First-principles data

1. Cd<sub>4</sub>HgSSe<sub>4</sub> (space group R3m, no. 160), (11-20) face, 6.4 Å film: PBEsol mean distance to the nearest neighbour 2.561 Å, distance between the film's outermost nuclei 4.768 Å, shortest distance between two atoms 2.463 Å
2. WGeSi (space group I4mm, no. 107), (100) face, 6.5 Å film: optB88-vdW (remark: doubtful: it includes the strain energy of another functional's geometry) surface energy 2.25 J/m²
3. 2H epsilon-GaSe, free-standing 2D crystal, 3 layers: PET-MAD-S 1.6+D3(BJ) (machine-learned potential) cleavage energy 0.32 J/m²
4. Sr2HfTiO6 (space group I4/m): LDA (remark: doubtful: it includes the strain energy of another functional's geometry) formation energy -3.60 eV per atom